DFT results

crystal	case	theory	remark	result
SiO₂/4H-SiC(1-100) interface with one nearby C atom replaced by Si	on the 4H-SiC side, 5.6 Å from interface 1, site with 4 Si nearest neighbors	HSE06	one site in one model; one charge is only metastable; this method missed its lab check	vertical +2-to-+1 level measured from the valence band maximum of 4H-SiC 0.23 eV; lattice relaxation energy following the vertical +2 → +1 transition 0.30 eV; vertical +1-to-+2 level measured from the valence band maximum of 4H-SiC -0.25 eV; lattice relaxation energy following the vertical +1 → +2 transition 0.18 eV; configuration-coordinate difference ΔQ between the +2 and +1 charge states 1.1 amu^½ Å
a Si vacancy near the interface of Al2O3 on 4H-SiC(0001)	4.0 Å into the 4H-SiC from interface 2, the C face, (000-1), of 4H-SiC against Al2O3, at a site bonded to 4 C	HSE06	one site in one model; the defect moves or rebonds away from this site; includes a wider rearrangement of the stack; involves a charge that breaks a bond of the interface's own; not converged with the cell's size; this method missed its lab check	vertical -2-to--3 level measured from the valence band maximum of 4H-SiC 2.80 eV; lattice relaxation energy following the vertical -2 → -3 transition 0.39 eV; vertical -3-to--2 level measured from the valence band maximum of 4H-SiC 2.01 eV; lattice relaxation energy following the vertical -3 → -2 transition 0.41 eV; configuration-coordinate difference ΔQ between the -2 and -3 charge states 0.9 amu^½ Å